Simulation summary

1T-RhTe2 (spin-orbit: if heavy) was studied in Eliashberg theory (on r2SCAN's linear response, with PBEsol's spin-orbit correction), where its superconducting temperature by isotropic Eliashberg theory equals 2.9 K, its superconducting temperature by anisotropic Eliashberg theory in r2SCAN, with any correction for spin-orbit coupling equals 3.0 K, its electron-phonon coupling λ equals 0.74, its logarithmic mean energy of the phonons that couple in r2SCAN, with any correction for spin-orbit coupling equals 8.9 meV, its Sommerfeld coefficient γ in r2SCAN, with any correction for spin-orbit coupling equals 7.04 mJ/(mol K²) and its London penetration depth without defects in r2SCAN, with any correction for spin-orbit coupling equals 56 nm. Measurements on RhTe2 (phase not stated) find a superconducting temperature of 1.51 K.